Simulation summary

Crystal	Symmetry	Case	Method	Remark	Result
TlNi3O6	C2/m, no. 12	(010) facet, 12.7 Å film	PBEsol+DMFT	-	largest persistent d-electron local moment in the paramagnet 0.886 μ_B; largest unscreened (instantaneous) d-shell local moment 1.398 μ_B; m*/m_band 2.658
ScCuGe	P-62m	(10-10) surface, 16.7 Å film	r2SCAN+SOC	-	near-Fermi-level density of states (DOS, window half-width ≈ 0.2 eV) 0.235 states/eV per atom
β-Co	-	Pb_Co, 1 in 27	MS-B86bl	doubtful	M_tot per cell 45.33 μ_B
BeSiSb2	I-42d, no. 122	B_Si, 1 in 8	rSCAN	doubtful: it includes the strain energy of another functional's geometry	substitutional energy 1.1 eV
Pt3SSe3Te2	Cm	neutral Te-on-Se antisite (site 1 of 3), 27-atom cell	HSE06+D3(BJ)	-	near-Fermi-level density of states (DOS, window half-width ≈ 0.4 eV) 0.146 states/eV per atom
Bi2In3SbTe9	-	two-dimensional (2D) nanosheet	HISS	doubtful	E_vac − E_VBM 5.8 eV
1T-TiS2	P-3m1, no. 164	Li_Ti, 1 in 9	r2SCAN+rVV10	-	a-axis length 3.424 Å; c-axis lattice parameter 5.575 Å; mean distance between the dopant and its 6 nearest neighbours 2.508 Å; change in cell volume per atom -2.148 %
ThNAt	P4/nmm	neutral N vacancy, 24-atom cell	HSE06+D3(BJ)	-	computed widest DOS gap near the Fermi level EF 1.501 eV; computed energy gap between occupied and unoccupied states 0.439 eV; M_tot per cell 1 μ_B; highest spin moment of any atom 0.058 μ_B
Y4C2Te	R-3m	-	vdW-DF3-opt1	doubtful: it includes the strain energy of another functional's geometry	formation energy per atom -0.7 eV atom⁻¹
BaV3O8	P21/m, no. 11	Cl_O (site 6 of 6), 3.12% Cl	r2SCAN	-	computed energy gap between occupied and unoccupied states 0.653 eV
Sc2Zr3N4	P-3m1	(10-10) surface, 8.3 Å film	MACE-MPA-0 (machine-learned potential)	-	surface energy per unit area 2.2 J m-2
Ca2VIr3	P63/mmc, no. 194	Vac_Ca×, 36-atom cell	r2SCAN+SOC	-	near-Fermi-level density of states (DOS, window half-width ≈ 0.4 eV) 0.760 states/eV per atom